{"formula": "CH3C(CH2)CH2 adsorbed on Al-terminated theta-CuAl2(001)", "xc": "rev-vdW-DF2", "remark": "this method missed its lab check", "formation energy referenced to gas-phase CH4 and H2 [eV]": 2.57}
{"formula": "the reaction CH3CHC* → CH2CHC* + H* on Al-terminated Al3Ti(110)", "xc": "harmonic transition-state theory on rev-vdW-DF2", "remark": "this method missed its lab check on barriers", "log10 of the forward rate constant in s⁻¹ at 200 °C": 0.9, "log10 of the forward rate constant in s⁻¹ at 300 °C": 3.0, "log10 of the forward rate constant in s⁻¹ at 400 °C": 4.6, "log10(k_rev/s⁻¹) at 300 °C, per site at unit coverages": 5.1}
{"formula": "amorphous Al2O3 surface bearing 7.2 OH groups per nm²", "case": "methylsilane adsorbed, 1.11 nm² cell", "xc": "optB88-vdW//r2SCAN+rVV10", "remark": "not checked against measurements; includes a surface proton's move; one patch of a glass that a learned potential made; the slab has a lower form", "ΔE_ads for the molecularly adsorbed state (negative = stable) [eV]": -0.59}
{"formula": "amorphous In-Ga-Zn oxide (In:Ga:Zn = 5:1:6)", "case": "O atom (neighbours Ga at 1.91 Å (which has 5 O), Zn at 1.94 Å (4 O), In at 2.08 Å (5 O)), defect-free, quenched sample 2, 1 eV broadening, energy scale calibrated to ZnO's measured peak", "xc": "LAK with a full core hole on r2SCAN geometries", "remark": "not checked against measurements; a learned potential made the glass", "O K-edge absorption cross section at the 1st of 3 peaks [Mb]": 0.85, "peak absorption cross section at the oxygen K edge (2nd peak out of 3) [Mb]": 0.78, "absolute height of the 3rd of 3 oxygen K-edge absorption peaks [Mb]": 0.36}
{"formula": "gas-phase reaction PI3 → PI2 + I", "xc": "r2SCAN-D4//PBE0-D3(BJ)", "bond dissociation enthalpy at 298 K [kJ/mol]": 173.9}
{"formula": "[Co(P2O7)(H2O)4]²⁻ in aqueous solution", "case": "octahedral, quartet, ligand bound by 2 phosphoryl O; ligand, in any protonation state: pyrophosphate", "xc": "B3LYP-D4/C-PCM with no outer waters", "largest harmonic wavenumber [cm-1]": 3830}
{"formula": "bare (100) face of TiN", "case": "bis(ethylbenzene)molybdenum adsorbed on a full inhibitor layer of 3-hexyne (bound by hexyne → C6H9* + ½ H2; 2.8 per nm²), less one molecule per cell,, 1.78 nm² cell", "xc": "rev-vdW-DF2//r2SCAN+rVV10", "remark": "not checked against measurements; a structure isn't fully relaxed", "ΔE_ads for the molecularly adsorbed state (negative = stable) [eV]": -0.85}
{"formula": "hydroxylated monoclinic ZrO2(-111), with 4.5 bridging OH per nm²", "case": "bis(ethylcyclopentadienyl)ruthenium adsorbed on a full inhibitor layer of aniline (bound by aniline + OH* → C6H6N* + H2O; 2.3 per nm²), 1.33 nm² cell", "xc": "ωB97M-V//r2SCAN+rVV10", "remark": "not checked against measurements", "ΔE_ads for the molecularly adsorbed state (negative = stable) [eV]": -1.19}
{"formula": "a rearranged form of bare monoclinic HfO2(001), after replacing 11.4 O per nm² by S", "case": "1.05 nm² cell", "xc": "r2SCAN+rVV10", "remark": "a rebuilt layer, which a real surface needn't reach", "Bader charge state (average net charge) of newly added S attached to 3 Hf [e]": -1.11, "average S–Hf bond length of added S bonded to 3 Hf [angstrom]": 2.562}
{"formula": "indium gallium zinc oxide", "sg": "R3m", "case": "Sc_Ga, ordered model, neutral", "xc": "DFT-PBEsol", "Sc-O bond length (3 nearest O atoms) [angstrom]": 2.00, "longitudinal force constant Φ_L(Sc–O) for the 3 O atoms nearest to Sc [eV/Å²]": 9.2, "4th to 5th shortest Sc–O interatomic distance [angstrom]": 2.07, "bond-stretching force constant k between Sc and its 4th through 5th closest O atoms [eV/Å²]": 5.0}
{"formula": "the Σ5 (001) twist grain boundary in bcc Mo", "xc": "LAK + Landauer transport", "remark": "the same calculation in r2SCAN missed its lab check", "area-normalized resistance [fΩ m²]": 1.19, "1 − T̄ (T̄ = mean electron transmission probability) [%]": 58.6, "Landauer–Büttiker conductance per unit area [×10¹⁵ S/m²]": 0.4942}
{"formula": "gas-phase dissociation LaH(vinyl)2 → LaH(vinyl) + C2H3", "xc": "PBE0-D3(BJ)//ωB97X-D3(BJ)", "remark": "not checked against measurements", "D_0 [eV]": 3.24}